Calculated properties

We ran LDA (VWN) on CsCl-type TaRu and found that its electronic DOS in a window of about ±0.2 eV centered on the Fermi energy is 1.576 states/eV per atom and its Fermi velocity averaged over the Fermi surface is 3.411 10⁵ m/s.
We ran DFT (LDA) on MnOs6Ga (space group P-6m2) and found that its electronic DOS in a window of about ±0.2 eV centered on the Fermi energy is 1.020 states/eV per atom, its GH is 152.3 GPa, its aggregate Young's modulus Y (VRH) is 403.0 GPa, its C11 is 582.9 GPa, its C12 is 281.7 GPa and its C13 is 251.5 GPa.
When ordered SnS1.5Te0.5 (space group P3m1) is calculated with r²SCAN+D3(BJ), the electronic DOS in a window of about ±0.2 eV centered on the Fermi energy is 0.209 states/eV per atom, the GH is 15.32 GPa, the aggregate Young's modulus Y (VRH) is 39.58 GPa, the C11 is 92.21 GPa, the C12 is 39.88 GPa and the C13 is 13.31 GPa.
We ran DFT-PBEsol on TiWRu3Co3 (space group P-4m2) (+1% biaxial strain in the (100) plane) and found that its electronic DOS in a window of about ±0.2 eV centered on the Fermi energy is 1.092 states/eV per atom, its E_strain is 2.462 meV per atom and its avg. in-plane stress (+ = tension) is 3.100 GPa.
We ran r²SCAN+rVV10 on Co5Ir (space group P4/mmm) and found that its electronic DOS in a window of about ±0.2 eV centered on the Fermi energy is 0.852 states/eV per atom, its spin polarization near the Fermi level is -56.10 % and its maximum local spin moment is 1.982 μB.
When HfTi2SSe5 (space group P3m1) is calculated with rev-vdW-DF2, the electronic DOS in a window of about ±0.2 eV centered on the Fermi energy is 0.267 states/eV per atom.
When MnFeGe (space group P6_3/mmc) (pressure: 9 GPa) is calculated with DFT (LDA), the electronic DOS in a window of about ±0.2 eV centered on the Fermi energy is 0.756 states/eV per atom, the spin polarization near the Fermi level is 1.51 % and the maximum local spin moment is 2.037 μB.
We ran v2-sregTM on Sr2FeTaO6 (space group P4/mmm) and found that its electronic DOS in a window of about ±0.2 eV centered on the Fermi energy is 0.241 states/eV per atom, its spin polarization near the Fermi level is -51.88 % and its maximum local spin moment is 3.536 μB.
When Co2Cu4AgAl (space group Pmm2) is calculated with DFT-r2SCAN, the electronic DOS in a window of about ±0.2 eV centered on the Fermi energy is 0.516 states/eV per atom, the spin polarization near the Fermi level is -37.64 % and the maximum local spin moment is 1.777 μB.
We ran HISS on Ni3AgSn2Sb (space group Cm) and found that its electronic DOS in a window of about ±0.2 eV centered on the Fermi energy is 0.272 states/eV per atom.
We ran LAK on RhCo2CuAl4 (space group R-3m) and found that its electronic DOS in a window of about ±0.2 eV centered on the Fermi energy is 0.659 states/eV per atom.
When ZrCdMg2 (space group P4/mmm) is calculated with DFT-HSE06, the electronic DOS in a window of about ±0.2 eV centered on the Fermi energy is 0.558 states/eV per atom, the Fermi velocity averaged over the Fermi surface is 5.049 10⁵ m/s, the GH is 26.82 GPa, the aggregate Young's modulus Y (VRH) is 70.83 GPa, the C11 is 82.20 GPa and the C12 is 76.08 GPa.
We ran rSCAN on V3B4 (space group Immm) (pressure: 2 GPa) and found that its electronic DOS in a window of about ±0.2 eV centered on the Fermi energy is 0.386 states/eV per atom.
We ran DFT-PBEsol on Zn2AuAl (space group P4/mmm) (remark: doubtful) and found that its electronic DOS in a window of about ±0.2 eV centered on the Fermi energy is 0.288 states/eV per atom and its Fermi velocity averaged over the Fermi surface is 10.91 10⁵ m/s.
When TiAg (space group Pm-3m) is calculated with r²SCAN-L, the electronic DOS in a window of about ±0.2 eV centered on the Fermi energy is 0.796 states/eV per atom, the Fermi velocity averaged over the Fermi surface is 3.323 10⁵ m/s, the spin polarization near the Fermi level is 7.12 % and the maximum local spin moment is 0.830 μB.
We ran DFT (LDA) on PdO2F (space group C222_1) (+3% biaxial (010) strain at constant perpendicular cell length) and found that its electronic DOS in a window of about ±0.2 eV centered on the Fermi energy is 0.533 states/eV per atom.